Calculated properties

compound & symmetry & system & theory & lattice strain perpendicular to the (0001) planes [%] \\
\hline
HfSSe & P3m1 & (0001) plane strained biaxially by -1.5% & r2SCAN+D3(BJ) & 0.638 \\
Cs$_2$SnHgBr$_6$ & R$\bar{3}$ & (0001) plane strained biaxially by +2.4% & HSE06 & -2.762 \\
RuCo$_2$Ni$_2$ & R$\bar{3}$m & (0001) plane strained biaxially by -0.8% & r2SCAN & 0.479 \\
ZrTi$_2$Se$_6$ & R$\bar{3}$ & (0001) plane strained biaxially by +3% & r2SCAN+D3(BJ) & -1.670 \\
MnAl$_5$ & P$\bar{6}$2m & (0001) plane strained biaxially by +0.5% & r2SCAN & -0.241 \\
KInC$_2$O$_6$ & R$\bar{3}$ & (0001) plane strained biaxially by +0.8% & r2SCAN & -1.181 \\
ZnSe & P3m1 & +1% biaxial strain in the (0001) plane & r2SCAN & -0.592 \\
GeSi$_3$ & P$\bar{6}$m2 & (0001) plane strained biaxially by -3% & r2SCAN & 0.962 \\
In2Ga2Sb3As & P3m1 & +3% biaxial strain in the (0001) plane & r2SCAN & -1.275 \\
δ-AuSn & P63/mmc & +2.4% biaxial strain in the (0001) plane & r2SCAN & -1.344 \\
Rh$_3$Ag$_2$Sb & P$\bar{3}$m1 & (0001) plane strained biaxially by +1.2% & r2SCAN & -0.807 \\
Ge3C & R-3m & +1.6% biaxial strain in the (0001) plane & r2SCAN & -0.500 \\